{"formula": "ordered Sn0.5Ge0.5Se0.625Te0.375", "sg": "Pm", "case": "2D slab, 1 layer", "xc": "LDA", "remark": "doubtful", "ionization energy [eV]": 4.40}
{"formula": "Pt4InP", "sg": "P4/mmm", "case": "neutral phosphorus vacancy, 24-atom cell", "xc": "PBEsol", "electronic DOS in a window of about ±0.4 eV centered on the Fermi energy [states/eV per atom]": 0.448}